crystal & space group & method & remark & highest optical phonon frequency at Γ [cm-1] \\
\hline
tetragonal MgCaF$_{4}$ & I4$_{1}$/a & DFT-r2SCAN & without LO-TO splitting & 517 \\
ZnY3N & Pm-3m & PET-MAD-S 1.6 (machine-learned potential) & without LO-TO splitting & 382 \\